First-principles data

Within DFT-HSE06, La2Cu2O2SeS (space group P4mm) (remark: without LO-TO splitting) is found to have an ω_max(Γ) of 465 cm-1.